First-principles data

r²SCAN+rVV10 run on C14H6Br4F4I2N6 (space group P-1, No. 2) finished: I 5p orbital occupancy per atom = 4.8, mean energy of the filled iodine 5p states measured from the valence band edge = -2.28 eV, Br 4p orbital occupancy per atom = 5.0, mean energy of the filled bromine 4p states measured from the valence band edge = -2.90 eV, F 2p orbital occupancy per atom = 5.2, mean energy of the filled fluorine 2p states measured from the valence band edge = -7.00 eV
r²SCAN run on SrLaNi2Ge4 (space group Amm2, No. 38) finished: Ge 4s orbital occupancy per atom = 1.5, occupied Ge 4s band centre relative to EF = -8.65 eV, Ge 4p orbital occupancy per atom = 3.0, occupied Ge 4p band centre relative to EF = -2.89 eV
r²SCAN+rVV10 run on C20H22N4O6 (space group P-1, No. 2) finished: C 2p orbital occupancy per atom = 2.8, mean energy of the filled carbon 2p states measured from the valence band edge = -4.94 eV, H 1s orbital occupancy per atom = 0.6, mean energy of the filled hydrogen 1s states measured from the valence band edge = -5.56 eV, O 2p orbital occupancy per atom = 4.4, mean energy of the filled oxygen 2p states measured from the valence band edge = -3.78 eV
r²SCAN run on NiIr3 (space group I4/mmm, No. 139) finished: Ni 3d orbital occupancy per atom = 8.7, occupied Ni 3d band centre relative to EF = -2.38 eV, Ir 5d orbital occupancy per atom = 7.9, occupied Ir 5d band centre relative to EF = -3.74 eV
r²SCAN run on TiV2B6 (space group P6/mmm) finished: Ti 3d orbital occupancy per atom = 2.9, occupied Ti 3d band centre relative to EF = -3.79 eV, V 3d orbital occupancy per atom = 3.9, occupied V 3d band centre relative to EF = -3.26 eV, B 2p orbital occupancy per atom = 2.6, occupied B 2p band centre relative to EF = -6.00 eV
r²SCAN run on Sr2Ir3CuGa4 (space group P-4m2) finished: Ga 4p orbital occupancy per atom = 2.3, occupied Ga 4p band centre relative to EF = -3.24 eV
r²SCAN run on Zr2Cr4Al3C3 (space group C2/c, No. 15) finished: C 2p orbital occupancy per atom = 3.2, occupied C 2p band centre relative to EF = -4.44 eV
r²SCAN+rVV10 run on CsRbNa2Br4 (space group P2/m, No. 10) finished: Cs 5p orbital occupancy per atom = 6.0, mean energy of the filled cesium 5p states measured from the valence band edge = -6.51 eV, Rb 4p orbital occupancy per atom = 6.0, mean energy of the filled rubidium 4p states measured from the valence band edge = -9.20 eV, Br 4p orbital occupancy per atom = 5.8, mean energy of the filled bromine 4p states measured from the valence band edge = -0.67 eV
r²SCAN+U run on Cs4RbNp3O12 (space group I4/mmm, No. 139) finished: Cs 5p orbital occupancy per atom = 5.9, mean energy of the filled cesium 5p states measured from the valence band edge = -6.48 eV, Rb 4p orbital occupancy per atom = 5.9, mean energy of the filled rubidium 4p states measured from the valence band edge = -9.22 eV, Np 6d orbital occupancy per atom = 1.7, mean energy of the filled neptunium 6d states measured from the valence band edge = -3.23 eV
r²SCAN run on L21 ScPt2In finished: In 5p orbital occupancy per atom = 2.4, occupied In 5p band centre relative to EF = -3.91 eV
r²SCAN run on Pd4Cu3In2 (space group C2/m) finished: In 5p orbital occupancy per atom = 2.2, occupied In 5p band centre relative to EF = -3.71 eV
r²SCAN run on MnCoGe (space group P-62m) finished: Ge 4p orbital occupancy per atom = 3.1, occupied Ge 4p band centre relative to EF = -4.18 eV